- Ba$_3$Sb$_2$ (space group Cmcm): r2SCAN total magnetic moment per atom 0.00 μ_B/atom
- Ta$_2$RuB$_2$ (space group P4/mbm): r2SCAN total magnetic moment per atom 0.00 μ_B/atom
- MgMn$_{19}$O$_{20}$ (space group Pm): r²SCAN+U total magnetic moment per atom 0.12 μ_B/atom
- ordered Cd$_{0.25}$Zn$_{0.75}$Te (space group Cm): HSE06 total magnetic moment per atom 0.00 μ_B/atom
- LiTcO4·3H2O (space group P63mc): r²SCAN+rVV10 total magnetic moment per atom 0.00 μ_B/atom
- NbP$_2$O$_7$ (space group P$\bar{1}$): r2SCAN (remark: the magnetic order is undecided) total magnetic moment per atom 0.10 μ_B/atom
- TlCrCl3 (space group C2/c): r²SCAN+U total magnetic moment per atom 0.80 μ_B/atom
- WSbO$_5$F (space group Ima2): r2SCAN total magnetic moment per atom 0.00 μ_B/atom